Simulation summary

Compound	Symmetry	System	Method	Remark	Result	expt.
Mg2BeS3	No. 9	-	r²SCAN	-	lattice parameter a 6.578 angstrom; unit-cell parameter b 11.56 angstrom; c-axis length 6.509 angstrom; density 2.172 g/cm3; mean nearest-neighbour (NN) spacing 2.233 angstrom; β (conventional cell) 108.1 deg	-
ZnCd2SeTe2	No. 156	-	GGA-PBEsol	-	ΔE_f -0.4 eV/atom	-
3R-MoS2	R3m	at 2 GPa	rev-vdW-DF2	-	lowest zone-center optical phonon frequency (negative if imaginary) 286.1 cm⁻¹	-
Cu3AgIn	No. 8	at p = 5 GPa	DFT-LDA	-	cell volume per atom 14 Å3/atom	-
rock-salt SrO	Fm-3m	-0.8% uniaxial strain along [111]	r²SCAN	-	low-frequency dielectric constant 17	unstrained SrO (Fm-3m): static permittivity = 13
MgZnSSe	R3m	-2.4% biaxial strain in the (10-10) plane, other dimensions held	TASK	-	calculated band-gap energy 3.8 eV	-
ordered GdAs0.2Sb0.8	No. 139	-	MACE-MPA-0 (machine-learned potential)	-	Hill-averaged shear modulus G_H 34.07 GPa; VRH-averaged elastic modulus E 85.54 GPa; C11 100.9 GPa; C12 56.04 GPa; C13 17.27 GPa; C33 141.2 GPa	-
CoPdGe4	R-3m	-2% biaxial strain in the (0001) plane	HSE	-	calculated band-gap energy 0.0 eV	-
ordered Mg0.25Cd0.75S	No. 156	+3% uniaxial deformation along [0001]	r²SCAN	-	lattice parameter a 4.090 angstrom; c-axis length 13.80 angstrom; density 4.069 g/cm3; mean nearest-neighbour (NN) spacing 2.520 angstrom; d_min(Mg–first shell) 2.478 angstrom; maximum first-shell bond length around magnesium 2.488 angstrom	-
Nb2Tl	I4/mmm	-	r²SCAN	-	cell volume per atom 20 Å3/atom	-
Na2CdTe2	No. 156	-	GGA-PBEsol	without LO-TO splitting	highest optical phonon frequency at Γ 212 cm⁻¹	-
Rb2Cd2H4ClF	No. 139	-	LDA (VWN)	-	calculated band-gap energy 0.0 eV	-
TiTaO4	No. 109	-	SevenNet-l3i5 (machine-learned potential)	-	cell volume per atom 12 Å3/atom	-
Sc2GeSi2	No. 127	-	GGA-PBEsol	doubtful	near-Fermi-level density of states (DOS, window half-width ≈ 0.2 eV) 0.421 states/eV per atom	-
CoNi2Pd	No. 166	-	r²SCAN	-	magnetic moment 0.9 μB/atom	-
Ta5TiN6	No. 44	-	LAK	-	ΔE_f -1.3 eV/atom	-
L21 TiCo2Ge	-	in the unit cell of TiCo2Si	MS1	-	near-Fermi-level density of states (DOS, window half-width ≈ 0.2 eV) 0.207 states/eV per atom; average Fermi velocity 4.523 10⁵ m/s; spin polarization ratio near the Fermi energy 100 %; largest local spin magnetic moment μ_spin 1.115 Bohr magnetons	-
Ni5BiTe2	No. 139	-	r²SCAN+rVV10	without LO-TO splitting	highest optical phonon frequency at Γ 247 cm⁻¹	-
ordered K2Te0.5Se0.5	No. 123	-	PBEsol+D3(BJ)-ATM	-	Hill-averaged shear modulus G_H 7.79 GPa; VRH-averaged elastic modulus E 20.44 GPa; C11 28.11 GPa; C12 13.16 GPa; C13 12.72 GPa	-
Sc4IrPd3	No. 123	-	vdW-DF3-opt1	-	cell volume per atom 17 Å3/atom	-
ZrPt2Se4Te2	No. 156	-	rVV10	-	C33 42.67 GPa; C44 19.89 GPa; isotropic Poisson ratio (VRH) 0.257	-
Li2SrSiS4	No. 121	-	PET-MAD-S 1.6 (machine-learned potential)	-	bulk modulus K 47 GPa	-
In2Ga3P3Sb2	No. 160	-	HSE	-	ΔE_f -0.3 eV/atom	-
AgHfZn4	No. 191	-	rev-vdW-DF2	doubtful: it includes the strain energy of another functional's geometry	ΔE_f -0.1 eV/atom	-